At the HSE level, N on C's site next to Ti on Si's site in 4H-SiC (space group P63mc) (in its lowest form at each charge) (remark: not checked against measurements) shows a relaxation volume (charge +1, Fermi level at the valence band top) of 2.2 Å³, a relaxation volume (charge +1, Fermi level at the conduction band bottom) of 2.5 Å³, a slope of the formation energy with tensile biaxial strain in the (001) plane (charge +1, Fermi level at the valence band top) of -145 meV/%, a slope of the formation energy with tensile strain under uniaxial stress along [100] (charge +1, Fermi level at the valence band top, minimum over orientations) of -74 meV/% and a slope of the formation energy with tensile strain under uniaxial stress along [100] (charge +1, Fermi level at the valence band top, maximum over orientations) of -24 meV/%.

At the r2SCAN+rVV10 level, a surface Si atom (bonded to O and 2 C, and to O of the adsorbate; 1.2 Å below the adsorbate-free surface's top heavy atom) beside reacted trifluoroacetylacetone (enol) (turned into C6H8F3O2 (with CH3 from the slab, on Si)) on α-cristobalite SiO2(101) surface with 2.4 OSi(CH3)3 and 2.4 OH groups per nm² (θ = 0.61 nm⁻²) (remark: one of several forms of this termination; other products may be lower) shows a bond length Si-O of 1.65 Å, a shortest bond length Si-C of 1.84 Å, a longest bond length Si-C of 1.85 Å and a bond length Si-O (to the adsorbate) of 1.66 Å.

At the r2SCAN-D4//rev-vdW-DF2 level, solid Ca(C9H18N)2(tmeda) (C9H18N has SMILES CC1(C)CCCC(C)(C)[N-]1) (molecular crystal, space group C2/c, Z = 2 in the primitive cell) (remark: the same calculation in rev-vdW-DF2 missed its lab check on differences between like compounds) shows a static sublimation energy (no vibrations) of 138.4 kJ/mol, a sublimation enthalpy at 298 K (estimated as the static energy minus 2RT) of 133.4 kJ/mol and a D4 dispersion part of the static sublimation energy of 91.5 kJ/mol.

According to transition-state theory with Eckart tunneling on ωB97M-V//ωB97X-D3(BJ), the gas-phase reaction Ru(C2H5)Cp(CO)2 + SiH(OSiH3)3 → RuH(C2H5)(CO)2 + Si(OSiH3)3(cyclo[CHCHCHCHCH]) (second reactant: a molecular model of a hydride; surface modeled: silica) (remark: not checked against measurements) has a log10 of the reaction probability per collision (100 °C, high-pressure limit) of -33.2, a log10 of the reaction probability per collision (200 °C, high-pressure limit) of -27.8, a log10 of the reaction probability per collision (300 °C, high-pressure limit) of -24.2 and a log10 of the reaction probability per collision (400 °C, high-pressure limit) of -21.7.

According to r2SCAN+rVV10//rev-vdW-DF2, the CH2CHCHCH2 + O → CH2CHCHCH + OH reaction with all species adsorbed on Rh(100) (remark: the same calculation in rev-vdW-DF2 missed its lab check) has an activation barrier from the separately adsorbed reactants of 1.17 eV.

At the r2SCAN ΔSCF on r2SCAN+rVV10 geometries level, a C atom (in C5H4F3O2, which has no bond to the surface; bonded to H and 2 C) of reacted trifluoroacetylacetone (enol) (split into C5H4F3O2 (with no bond to the surface) and H (on N)) on NH2/NH-terminated β-Si3N4(0001) with 6.0 NH2 nm⁻² and 6.0 NH nm⁻² (θ = 0.67 nm⁻²) (remark: its lab check passed, but had no case like this; other products may be lower) shows a core-level C 1s binding energy (from the vacuum level of the adsorbate-free surface, calibrated to one measured line) of 288.08 eV.

At the DD-PBE0 level, V_O in a-In-Al-O (In:Al = 2:1) (site-averaged) (remark: a learned potential made the glass; not checked against measurements; leaves out sites that trap nothing, so probably too deep for the whole film; some of its traps are shallow in r2SCAN, and may ionise in a larger cell) shows a transition level below conduction band (+2/0) of 0.18 eV, a transition level below conduction band (+2/0, after any downhill hop at each charge) of 0.12 eV and a transition level below conduction band (+2/0, with both charges kept at one site) of 0.54 eV.

According to r²SCAN, platinum replacing boron in cubic boron arsenide (space group #216) has a Bader charge of the Pt atom (defect charge +1) of -0.48 e, a Bader charge of the Pt atom (defect charge 0) of -0.59 e and a Bader charge of the Pt atom (defect charge -1) of -0.70 e.

At the PBEsol + Kubo-Greenwood level, randomly placed interstitial N atoms in IrAl (space group Pm-3m) (11.8 per 100 lattice sites, begun on the site that a DFT search chose, atoms at rest, averaged over directions) (remark: not checked against measurements; spin-orbit coupling, which is left out, would probably raise it; the interstitials may not be on their most stable site; another site could change it twofold or more; many interstitials left their starting site; not fully relaxed) shows a residual resistivity of 186 μΩ cm and a residual resistivity per defect concentration of 16 μΩ cm per % of sites.

According to GGA-PBEsol, tetragonal (P42/nmc) HfO2 co-doped with 12.5 at.% Al and 6.25 at.% Mo (cation basis) (zero pressure, one Hf26Al4Mo2O64 SQS) (remark: not checked against measurements; the tetragonal cell is distorted, and is tetragonal only on average) has a shortest edge of the pseudocubic cell of 5.006 Å, a middle edge of the pseudocubic cell of 5.028 Å and a longest edge of the pseudocubic cell of 5.191 Å.

At the rev-vdW-DF2 level, SiH3CH3 on Si-terminated TaSi2(10-12) with 11.8 preadsorbed Si atoms per nm² (surface cell area 1.53 nm²) shows a C-H bond length within the adsorbate of 1.10 Å, a C-Si bond length within the adsorbate of 1.88 Å and a longest Si-H bond length within the adsorbate of 1.50 Å.

According to harmonic transition-state theory on rev-vdW-DF2, the reaction Al(Me-amd)I* → AlI* + Me-amd* on Al/Cu-terminated θ-CuAl2(101) (Me-amd: N,N'-dimethylacetamidinate) (remark: this method missed its lab check on barriers) has a log10 of the forward rate constant in s⁻¹ (200 °C) of 3.5, a log10 of the forward rate constant in s⁻¹ (300 °C) of 5.0, a log10 of the forward rate constant in s⁻¹ (400 °C) of 6.0 and a log10 of the backward rate constant in s⁻¹ (300 °C, per site at unit coverages) of 7.9.

At the r²SCAN level, a free-standing [2-1-10] nanowire (d = 0.58 nm) of trigonal Al3Pd2 (space group #164) (7 atoms per unit cell, composition Al4Pd3, T = 300 K, transport along the wire axis) (remark: not checked against measurements) shows a ballistic conductance (Fermi level shifted by -0.2 eV) of 2.71 G₀, a ballistic conductance (Fermi level shifted by -0.1 eV) of 4.63 G₀, a ballistic conductance (Fermi level shifted by +0.1 eV) of 2.92 G₀ and a ballistic conductance (Fermi level shifted by +0.2 eV) of 3.57 G₀.

At the r2SCAN molecular dynamics level, the recoil ejection of Fe from the surface of clean Fe(100) (single trajectory, 5.865 eV recoil of the topmost Fe atom along the outward surface normal, 9 Fe–Fe bonds to the substrate, cell area 0.65 nm², T = 0 K) shows a greatest force pulling the Fe back of 2.39 eV/Å, a rise of the Fe at the greatest force of 1.12 Å, an angle of its flight from the normal (as the Fe comes clear) of 1 degrees, a kinetic energy of its lateral motion (as the Fe comes clear) of 0.00 eV, a kinetic energy of the slab (as the Fe comes clear) of 0.14 eV and a largest displacement in the slab (as the Fe comes clear) of 0.21 Å.

At the r²SCAN level, N substituting for O together with added H near the amorphous SiO2/amorphous InGaZnO4 interface (structural model 2) (6.4 Å deep in a-InGaZnO4, measured from interface 1) (remark: one site in one model; its depth differs with its charge; this method missed its lab check) shows a O-H bond length (charge state +5) of 1.031 Å, a harmonic O-H stretch wavenumber (charge state +5) of 2443 cm-1, a harmonic O-D stretch wavenumber (charge state +5) of 1779 cm-1 and an anharmonic O-D stretch wavenumber (charge state +5) of 1373 cm-1.

At the PBEsol on HSE06 geometries level, a manganese substitutional in diamond-cubic germanium (at the measured lattice, charge -1, spin 2, about Cs symmetry, nucleus: Ge with 4 Ge at 2.43 to 2.45 Å, 4.04 Å from the atom with the most spin) shows a net spin on the atom (in its Voronoi cell) of 0.010 electrons.